Computed values

Within collision-limit rate theory on r²SCAN-D4//ωB97X-D3(BJ), the gas-phase protolysis Co(tmeda)Cl2 + CH3OH → Co(tmeda)(CH3O)Cl + HCl (tmeda: tetramethylethylenediamine) (remark: the same calculation in ωB97M-V missed its lab check on rates; no saddle was found, and the real rate may be far lower) is found to have an upper bound on log10(k∞/cm³ molecule⁻¹ s⁻¹) at 100 °C of -22.0, an upper bound on log10(k∞/cm³ molecule⁻¹ s⁻¹) at 200 °C of -19.4, an upper bound on log10(k∞/cm³ molecule⁻¹ s⁻¹) at 300 °C of -17.8 and an upper bound on log10(k∞/cm³ molecule⁻¹ s⁻¹) at 400 °C of -16.6.
the metathesis reaction NbBr5 + BH3 → NbHBr4 + BH2Br in the gas phase was studied in collision-limit rate theory on PW6B95-D3(BJ)//ωB97X-D3(BJ) (remark: not checked against measurements; no saddle was found, and the real rate may be far lower), where its upper bound on log10(k∞/cm³ molecule⁻¹ s⁻¹) at 100 °C equals -9.8, its upper bound on log10(k∞/cm³ molecule⁻¹ s⁻¹) at 200 °C equals -9.6, its upper bound on log10(k∞/cm³ molecule⁻¹ s⁻¹) at 300 °C equals -9.4 and its upper bound on log10(k∞/cm³ molecule⁻¹ s⁻¹) at 400 °C equals -9.3.
the gas-phase ligand exchange Al(CH3CH(CH3)O)(CH3)2 + Zn(C2H5)2 → Al(CH3CH(CH3)O)(C2H5)(CH3) + Zn(C2H5)(CH3) was studied in collision-limit rate theory on ωB97M-V//ωB97X-D3(BJ) (remark: not checked against measurements; no saddle was found, and the real rate may be far lower), where its upper bound on log10(k∞/cm³ molecule⁻¹ s⁻¹) at 100 °C equals -9.7, its upper bound on log10(k∞/cm³ molecule⁻¹ s⁻¹) at 200 °C equals -9.7, its upper bound on log10(k∞/cm³ molecule⁻¹ s⁻¹) at 300 °C equals -9.7 and its upper bound on log10(k∞/cm³ molecule⁻¹ s⁻¹) at 400 °C equals -9.7.
the gas-phase ligand exchange AlCl3 + Zn(C2H5)2 → Al(C2H5)Cl2 + Zn(C2H5)Cl was studied in collision theory for hard spheres 5 Å across (remark: not checked against measurements; no saddle was found, and the real rate may be far lower), where its upper bound on log10(k∞/cm³ molecule⁻¹ s⁻¹) at 100 °C equals -9.6, its upper bound on log10(k∞/cm³ molecule⁻¹ s⁻¹) at 200 °C equals -9.5, its upper bound on log10(k∞/cm³ molecule⁻¹ s⁻¹) at 300 °C equals -9.5 and its upper bound on log10(k∞/cm³ molecule⁻¹ s⁻¹) at 400 °C equals -9.4.
the metathesis reaction HfF4 + AlCl3 → HfClF3 + AlCl2F in the gas phase was studied in collision-limit rate theory on ωB97M-V//ωB97X-D3(BJ) (remark: not checked against measurements; no saddle was found, and the real rate may be far lower; the pair may be trapped as a complex), where its upper bound on log10(k∞/cm³ molecule⁻¹ s⁻¹) at 100 °C equals -9.6, its upper bound on log10(k∞/cm³ molecule⁻¹ s⁻¹) at 200 °C equals -9.6, its upper bound on log10(k∞/cm³ molecule⁻¹ s⁻¹) at 300 °C equals -9.6 and its upper bound on log10(k∞/cm³ molecule⁻¹ s⁻¹) at 400 °C equals -9.5.
Within collision theory for hard spheres 5 Å across, the gas-phase ligand exchange AlH(CH3)2 + AlCl3 → AlH(CH3)Cl + Al(CH3)Cl2 (remark: not checked against measurements; no saddle was found, and the real rate may be far lower) is found to have an upper bound on log10(k∞/cm³ molecule⁻¹ s⁻¹) at 100 °C of -9.5, an upper bound on log10(k∞/cm³ molecule⁻¹ s⁻¹) at 200 °C of -9.4, an upper bound on log10(k∞/cm³ molecule⁻¹ s⁻¹) at 300 °C of -9.4 and an upper bound on log10(k∞/cm³ molecule⁻¹ s⁻¹) at 400 °C of -9.3.
Within collision-limit rate theory on PBE0-D3(BJ)//ωB97X-D3(BJ), the gas-phase protolysis NiCl2 + CH3OH → Ni(CH3O)Cl + HCl (remark: the same calculation in ωB97M-V missed its lab check on rates; no saddle was found, and the real rate may be far lower) is found to have an upper bound on log10(k∞/cm³ molecule⁻¹ s⁻¹) at 100 °C of -16.4, an upper bound on log10(k∞/cm³ molecule⁻¹ s⁻¹) at 200 °C of -14.7, an upper bound on log10(k∞/cm³ molecule⁻¹ s⁻¹) at 300 °C of -13.7 and an upper bound on log10(k∞/cm³ molecule⁻¹ s⁻¹) at 400 °C of -12.9.
Within collision-limit rate theory on PW6B95-D3(BJ)//ωB97X-D3(BJ), the gas-phase protolysis CuCl + CH3CH(CH3)OH → Cu(CH3CH(CH3)O) + HCl (remark: the same calculation in ωB97M-V missed its lab check on rates; no saddle was found, and the real rate may be far lower; the pair may be trapped as a complex) is found to have an upper bound on log10(k∞/cm³ molecule⁻¹ s⁻¹) at 100 °C of -26.9, an upper bound on log10(k∞/cm³ molecule⁻¹ s⁻¹) at 200 °C of -23.3, an upper bound on log10(k∞/cm³ molecule⁻¹ s⁻¹) at 300 °C of -21.0 and an upper bound on log10(k∞/cm³ molecule⁻¹ s⁻¹) at 400 °C of -19.4.
the gas-phase insertion Co(tmeda)Cl2 + SiCl2 → Co(SiCl3)(tmeda)Cl (tmeda: tetramethylethylenediamine) was studied in collision theory for hard spheres 5 Å across (remark: not checked against measurements; no saddle was found, and the real rate may be far lower; may be far slower at low pressure), where its upper bound on log10(k∞/cm³ molecule⁻¹ s⁻¹) at 100 °C equals -9.6, its upper bound on log10(k∞/cm³ molecule⁻¹ s⁻¹) at 200 °C equals -9.5, its upper bound on log10(k∞/cm³ molecule⁻¹ s⁻¹) at 300 °C equals -9.5 and its upper bound on log10(k∞/cm³ molecule⁻¹ s⁻¹) at 400 °C equals -9.5.
the gas-phase ligand exchange Al(CH3CH(CH3)O)(CH3)2 + Zn(C2H5)2 → Al(C2H5)(CH3)2 + Zn(CH3CH(CH3)O)(C2H5) was studied in collision-limit rate theory on ωB97M-V//ωB97X-D3(BJ) (remark: not checked against measurements; no saddle was found, and the real rate may be far lower), where its upper bound on log10(k∞/cm³ molecule⁻¹ s⁻¹) at 100 °C equals -20.3, its upper bound on log10(k∞/cm³ molecule⁻¹ s⁻¹) at 200 °C equals -17.9, its upper bound on log10(k∞/cm³ molecule⁻¹ s⁻¹) at 300 °C equals -16.4 and its upper bound on log10(k∞/cm³ molecule⁻¹ s⁻¹) at 400 °C equals -15.3.
Within collision-limit rate theory on CCSD(T)//ωB97X-D3(BJ), the gas-phase reaction AlF3 + CH3OH → Al(CH3O)F2 + HF (remark: the same calculation in ωB97M-V missed its lab check on rates; no saddle was found, and the real rate may be far lower; the pair may be trapped as a complex) is found to have an upper bound on log10(k∞/cm³ molecule⁻¹ s⁻¹) at 100 °C of -15.1, an upper bound on log10(k∞/cm³ molecule⁻¹ s⁻¹) at 200 °C of -13.8, an upper bound on log10(k∞/cm³ molecule⁻¹ s⁻¹) at 300 °C of -13.0 and an upper bound on log10(k∞/cm³ molecule⁻¹ s⁻¹) at 400 °C of -12.4.
the gas-phase reaction MoO2Br2 + Si(OSiH3)3 → MoOBr2 + Si(O)(OSiH3)3 (second reactant: a molecular model of an E′ centre, which is a threefold Si with an unpaired electron; surface modeled: silica) was studied in collision-limit rate theory on ωB97M-V//ωB97X-D3(BJ) (remark: not checked against measurements; no saddle was found, and the real rate may be far lower; the pair has a much lower bound form, so the molecule may stay on the site instead; the pair may be trapped as a complex), where its upper bound on log10(k∞/cm³ molecule⁻¹ s⁻¹) at 100 °C equals -15.8, its upper bound on log10(k∞/cm³ molecule⁻¹ s⁻¹) at 200 °C equals -14.2, its upper bound on log10(k∞/cm³ molecule⁻¹ s⁻¹) at 300 °C equals -13.1 and its upper bound on log10(k∞/cm³ molecule⁻¹ s⁻¹) at 400 °C equals -12.4.